Crystal; Space group; Case; Method; Remark; Result
amorphous In-Zn oxide (In:Zn = 5:1); -; "O atom (bonded to 4 In; 3.53 Å from the defect) at an O vacancy (charge +2; the missing O was bonded to 3 In; nearest metals In at 2.5 Å, In at 2.6 Å, In at 2.6 Å, In at 3.4 Å and In at 3.4 Å)"; LAK on r²SCAN geometries; "such values missed their lab check; a learned potential made the glass; the sign means little, as η is near 1"; ¹⁷O QCC (C_Q) 2.51 MHz
hydroxylated α-Al2O3(0001), with 15.3 bridging OH per nm²; -; "reaction O-AlBr2* + H2O → O-AlBr(OH)* + HBr (co-reactant's ligand exchange; following O-H* + AlBr3 → O-AlBr2* + HBr; the grafted Al is bonded to one O and two OH of the surface), 1.37 nm² cell"; r²SCAN+rVV10; "this method missed its lab check on barriers; a lower path may exist; the saddle may be that of another motion"; "activation barrier relative to the adsorbed state 0.61 eV; E_TS relative to separated reactants -0.22 eV; reverse barrier (from the adsorbed state) 0.32 eV"
AlN; -; zirconium incorporated on the aluminum sublattice (ZrAl), charge 0, spin 1/2, about Cs symmetry, nucleus: Zr with 5 N at 2.06 to 2.74 Å, part of the defect and with the most spin; PBEsol on HSE06 geometries; not checked against measurements; e²qQ/h (⁹¹Zr) -23.2 MHz
alpha-quartz SiO₂; P3₂21; sulfur–boron complex (SO–BSi), charge 0, spin 1/2, about C1 symmetry, nucleus: O with 2 Si at 1.61 to 1.62 Å, 2.96 Å from the atom with the most spin; r²SCAN on HSE06 geometries; in a test radical the isotropic part was over 25% off the all-electron value; "¹⁷O A_iso -2.39 MHz; ¹⁷O dipolar hyperfine coupling T (A∥ = a_iso + 2T) -4.18 MHz"